DFT results

Task: estimate the r2SCAN meta-GGA result for AlIn3O6 (R3, no. 146).
Answer: E_form -2.2 eV atom⁻¹

Task: estimate the DFT (PBE) result for Ni2Pd3PtSi3 (Amm2, no. 38) (remark: doubtful: it includes the strain energy of another functional's geometry).
Answer: E_form -0.6 eV atom⁻¹

Q: What does MACE-MPA-0 (machine-learned potential) give for Li2S3 (lithium trisulfide) (Cmc21, no. 36)?
A: The E_form is -0.7 eV atom⁻¹.

Task: estimate the LDA+SOC result for PbSnMgBr6 (P312, no. 149) (remark: doubtful: it includes the strain energy of another functional's geometry).
Answer: E_form -1.2 eV atom⁻¹

Q: What does PBE+D3 give for Al4GaIn3P6As2 (Pm, no. 6) (remark: doubtful: it includes the strain energy of another functional's geometry)?
A: The E_form is -0.4 eV atom⁻¹.

Q: What does PBE+D3(BJ) give for a two-dimensional (2D) nanosheet of AlPd5I2 (I4/mmm, no. 139) (1L)?
A: The E_form is -0.4 eV atom⁻¹.

Q: What does DFT (PBEsol) give for WTa (Cmmm, no. 65)?
A: The E_form is -0.1 eV atom⁻¹.

Q: What does DFT (PBEsol) give for InGa4PSb4 (Cm)?
A: The E_form is -0.1 eV atom⁻¹.

Q: What does MACE-MPA-0 (machine-learned potential) give for Ge5Si3C2 (R3m, no. 160)?
A: The E_form is 0.4 eV atom⁻¹.

Q: What does DFT (PBE) give for Cd5S3Te2 (I-4m2)?
A: The E_form is -0.5 eV atom⁻¹.

Task: estimate the SevenNet-0 (machine-learned potential) result for MgI2O6 (P3, no. 143) (remark: doubtful: it includes the strain energy of another functional's geometry).
Answer: E_form -1.0 eV atom⁻¹

Q: What does revPBE give for HfTe2 (hafnium ditelluride) (P-3m1, no. 164) (remark: doubtful: it includes the strain energy of another functional's geometry)?
A: The E_form is -0.8 eV atom⁻¹.

Task: estimate the r2SCAN meta-GGA result for GeSn4SiN8 (Pm, no. 6) (remark: doubtful: it includes the strain energy of another functional's geometry).
Answer: E_form 0.0 eV atom⁻¹

Q: What does PET-OMat-S (machine-learned potential) give for In2S2Se (C2, no. 5)?
A: The E_form is -0.5 eV atom⁻¹.

Task: estimate the SevenNet-0 (machine-learned potential) result for MoTaN (P4/nmm, no. 129).
Answer: E_form -0.8 eV atom⁻¹

Q: What does DFT-LDA give for Al2SSe (P-6m2, no. 187)?
A: The E_form is -0.8 eV atom⁻¹.

Q: What does DFT (PBE) give for a sheet of W2MoS3Se3 (Cm) (1 layer) (remark: doubtful: it includes the strain energy of another functional's geometry)?
A: The E_form is -0.7 eV atom⁻¹.

Task: estimate the DFT (PBEsol) result for SnGe2SiO8 (P-1, no. 2).
Answer: E_form -2.0 eV atom⁻¹

Task: estimate the DFT (PBE) result for NaLiCO3 (lithium sodium carbonate) (C2/m, no. 12) (remark: doubtful: it includes the strain energy of another functional's geometry).
Answer: E_form -1.7 eV atom⁻¹

Task: estimate the DFT (PBEsol) result for PbGeO3 (lead metagermanate) (C2/m, no. 12).
Answer: E_form -1.4 eV atom⁻¹

Q: What does PBE+D3(BJ) give for AlGaAsSb (R3m, no. 160) (remark: doubtful: it includes the strain energy of another functional's geometry)?
A: The E_form is -0.2 eV atom⁻¹.

Q: What does rev-vdW-DF2 give for a two-dimensional (2D) nanosheet of GeBi2Te4 (R-3m, no. 166) (1L)?
A: The E_form is -0.1 eV atom⁻¹.

Task: estimate the PET-OMAD-S (machine-learned potential) result for Zr2VN3 (P-3m1).
Answer: E_form -1.6 eV atom⁻¹

Task: estimate the PET-OMat-S (machine-learned potential) result for SnVS4 (P2/m, no. 10) (remark: doubtful: it includes the strain energy of another functional's geometry).
Answer: E_form -0.5 eV atom⁻¹